formula & space group & system & method & average volume per atom [A^3/atom] \\
\hline
ordered Mg$_{0.5}$Hg$_{0.5}$S & R3m & biaxially strained by -3% in the (0001) plane & r2SCAN & 23.5 \\